Simulation summary

Task: estimate the HSE06@PBE result for SiTeO4 (space group Cmmm).
Answer: calculated band gap 1.18 eV

Q: What does hybrid DFT (HSE06) give for a freestanding sheet of ordered Cd$_{0.5}$Hg$_{0.5}$I$_{2}$?
A: The calculated band gap is 2.22 eV.